GGA-PBE predicts that B1 Gd1 Rh3 (Pm-3m) (under uniaxial strain of -2.4% in the [001] direction) has a DOS within ~0.2 eV of E$_{F}$ of 0.676 states/eV per atom, a degree of spin polarisation around E$_{F}$ of 0.83 % and a maximum site-projected spin moment of 7.040 Bohr magnetons.